In2S2Te (space group I4/mmm)
functional: PBE+D3(BJ)
lowest optical phonon at the zone centre (negative if imaginary): 46.01 cm⁻¹

GaBNAs (space group P-6m2)
functional: LDA
mean electron mass: 0.17 m_e

RbMoRuAs2 (space group I-4m2), +2.4% uniaxial strain along [110]
functional: AM05
density of states within about 0.2 eV of the Fermi level: 0.639 states/eV per atom

ordered BaTi0.5Zr0.5O3 (space group P4/mmm)
functional: PBEsol+U
elastic constant C33: 322.6 GPa
elastic constant C44: 100.3 GPa
Poisson's ratio (Hill average): 0.241
longitudinal speed of sound in a polycrystal: 7.053 km/s
transverse speed of sound in a polycrystal: 4.119 km/s
elastic Debye temperature: 569.2 K

TiZr2NbSi8 (space group Pmm2)
functional: MACE-MPA-0 (machine-learned potential)
energy of formation: -0.6 eV/atom

Ti3Nb2N5 (space group R-3m), -1.6% equibiaxial strain in (10-10)
functional: PBEsol
lattice constant a: 3.026 Å
lattice constant c: 36.92 Å
density: 6.905 g/cm³
mean distance to the nearest neighbour: 2.109 Å
shortest distance from N to its first shell of neighbours: 2.077 Å
longest distance from N to its first shell of neighbours: 2.179 Å

SeSi3O8 (space group C2)
functional: MACE-MPA-0 (machine-learned potential)
volume: 15 Å³/atom

Na2Li2OSe (space group R3m)
functional: PBEsol
lowest optical phonon at the zone centre (negative if imaginary): -83.90 cm⁻¹
mean electronic relative permittivity: 3.961

Ni4GeSi3 (space group R3), -2.4% biaxial strain in the (0001) plane
functional: PBE
theoretical band gap: 0.0 eV

Al3AsSb2 (space group P3m1)
functional: PBE
remark: without LO-TO splitting
top optical phonon: 344 cm-1

ordered Ta0.5Nb1.5AsBi (space group Cm)
functional: PET-OMAD-S (machine-learned potential)
bulk modulus: 136 GPa

Rb3NbS4 (space group I-42m)
functional: PBE
volume: 41 Å³/atom

ordered Hg0.5Zn0.5Se0.5Te0.5 (space group R3m), under biaxial strain of +2.4% in the (0001) plane, other dimensions fixed
functional: PET-OMAD-S+D3(BJ) (machine-learned potential)
remark: without LO-TO splitting
top optical phonon: 205 cm-1

ordered Mg0.5Cd0.25Zn0.25Se (space group P4/mmm), -1.5% equibiaxial strain in (110)
functional: r²SCAN
lattice constant a: 5.490 Å
lattice constant c: 5.428 Å
density: 5.506 g/cm³
mean distance to the nearest neighbour: 2.714 Å
shortest distance from Se to its first shell of neighbours: 2.714 Å
longest distance from Se to its first shell of neighbours: 2.745 Å

Ge11Si (space group Cm)
functional: PBE
remark: doubtful: it includes the strain energy of another functional's geometry
energy of formation: 0.0 eV/atom

Pb2STe (space group C2/m), +3% uniaxial strain along [001]
functional: PBEsol
lattice constant a: 7.419 Å
lattice constant b: 13.14 Å
lattice constant c: 7.772 Å
density: 8.011 g/cm³
mean distance to the nearest neighbour: 2.998 Å
shortest distance from S to its first shell of neighbours: 2.923 Å

Ti3Ta2NbC6 (space group P3m1), +1.6% biaxial strain in the (0001) plane
functional: PBEsol
strain normal to the (0001) plane: -1.032 %

CdMnO3 (space group I4/mcm)
functional: PBEsol
volume: 10 Å³/atom

Ga5AlP5Sb (space group P3m1), at the lattice parameters of Ga5AlAs5Sb
functional: vdW-DF
theoretical band gap: 0.0 eV

ordered ZnSn0.5Si0.5O3 (space group R3)
functional: MACE-MPA-0+D3(BJ) (machine-learned potential)
shear modulus (Hill average): 37.63 GPa
Young's modulus (Hill average): 104.5 GPa
elastic constant C11: 314.7 GPa
elastic constant C12: 143.0 GPa
elastic constant C13: 77.55 GPa
elastic constant C33: 216.9 GPa

Ba2ZrSnO6 (space group P4/mmm)
functional: RPBE
volume: 15 Å³/atom

ordered Mg0.5Zn0.5O (space group R-3m), +2.25% equibiaxial strain in (0001)
functional: PBEsol
mean electron mass: 0.25 m_e

MnPtAgSn (space group F-43m)
functional: LDA
theoretical band gap: 0.0 eV

Cs2NaBiI6 (space group Fm-3m), +1.5% biaxial strain in the (111) plane, other dimensions held
functional: revPBE+D3(BJ)
theoretical smallest direct gap: 2.248 eV

ordered In1.5Al0.5O3 (space group R3)
functional: PBE
remark: doubtful: it includes the strain energy of another functional's geometry
energy of formation: -1.8 eV/atom

MgIn3 (space group P4/mmm), input structure: Cmmm, No. 65
functional: MS2
density of states within about 0.2 eV of the Fermi level: 0.455 states/eV per atom

HfMoO5 (space group I4mm)
functional: PBEsol
remark: doubtful: it includes the strain energy of another functional's geometry
energy of formation: -2.5 eV/atom

WC-type niobium mononitride
functional: PBE
remark: without LO-TO splitting
top optical phonon: 521 cm-1

calcite-type vanadium borate, NSP calculation
functional: r²SCAN
density of states within about 0.2 eV of the Fermi level: 1.396 states/eV per atom

HfNb4N5 (space group I4/m), under +1.5% shear between [001] and [100]
functional: PBE
density of states within about 0.2 eV of the Fermi level: 0.319 states/eV per atom
energy relative to the unstrained cell: 0.722 meV/atom
shear stress: 1.416 GPa

ordered Sr0.5Ca0.5AlO3 (space group P4/mmm)
functional: PBE
density of states within about 0.2 eV of the Fermi level: 0.647 states/eV per atom

TiNbCu4 (space group Amm2), under biaxial strain of +1% in the (001) plane, other dimensions fixed
functional: r²SCAN
density of states within about 0.2 eV of the Fermi level: 0.540 states/eV per atom
energy relative to the unstrained cell: 2.400 meV/atom
mean in-plane stress, positive in tension: 3.249 GPa